Within rev-vdW-DF2, the point defect Hᵢ⁰ in hexagonal Ni2 Sb1 Te2 (space group P6₃/mmc) (30-atom cell) is found to have a DOS near EF (about ±0.4 eV) of 0.523 states/eV per atom.
rhombohedral ordered GaP₀.₅Sb₀.₅(11-20) (space group R3m) (4.0 Å film) was studied in PBEsol, where its electron affinity equals 3.54 eV.
monoclinic Mo1 Ni1 Si4 (space group C2/m) was studied in r2SCAN, where its DOS near EF (about ±0.4 eV) equals 0.268 states/eV per atom.
rhombohedral ordered AgBr₀.₅I₀.₅(11-20) (space group R3m) (8.9 Å film) was studied in HSE06@PBE, where its electron affinity equals 3.90 eV.